{"formula": "ordered In0.6Al0.4As0.8Sb0.2", "sg": "Imm2", "case": "(100)-oriented surface, film thickness 8.5 Å", "xc": "LDA", "ionization potential [eV]": 5.10}
{"formula": "ZrW2MoSe8 (zirconium tungsten molybdenum selenide)", "sg": "Pmm2", "xc": "GAM", "reflectance at 589 nm [%]": 38.56, "refractive index at 589 nm": 4.088, "extinction coefficient at 589 nm": 0.853, "refractive index at 193 nm": 1.674, "extinction coefficient at 193 nm": 2.118}
{"formula": "Ru3Pt5", "sg": "P4/mmm", "case": "(110) surface, 9.6 Å film", "xc": "r2SCAN", "mean distance to the nearest neighbour [Å]": 2.621, "distance between the film's outermost nuclei [Å]": 7.665, "shortest distance between two atoms [Å]": 2.534}
{"formula": "ordered ScAs0.5Sb0.5", "sg": "R-3m", "xc": "PBEsol", "formation energy [eV per atom]": -1.19}